- RbAg2Br4 (rubidium silver bromide) (P4_2/mmc): r²SCAN+rVV10 permittivity at 633 nm (ε1) -0.15, permittivity at 633 nm (ε2) 3.5
- Sr-Zn-Ga compound Sr2Zn5Ga3 (P-4m2): r2SCAN meta-GGA permittivity at 633 nm (ε1) -5.3, permittivity at 633 nm (ε2) 25